{"formula": "tetragonal BeMg3S4", "sg": "I-42m, #121", "xc": "r2SCAN meta-GGA", "remark": "without LO-TO splitting", "highest optical phonon frequency at Γ [1/cm]": 489}
{"formula": "monoclinic MoO2Br2 (molybdenum dibromide dioxide)", "sg": "Cc, #9", "xc": "rVV10", "remark": "without LO-TO splitting", "highest optical phonon frequency at Γ [1/cm]": 886}
{"formula": "rhombohedral Sc2GeS4", "sg": "R-3m, #166", "xc": "r²SCAN+D3(BJ)", "remark": "without LO-TO splitting", "highest optical phonon frequency at Γ [1/cm]": 378}
{"formula": "WPt5", "sg": "P-62m", "case": "at 1.5 GPa", "xc": "DFT (PBEsol)", "remark": "without LO-TO splitting", "highest optical phonon frequency at Γ [1/cm]": 191}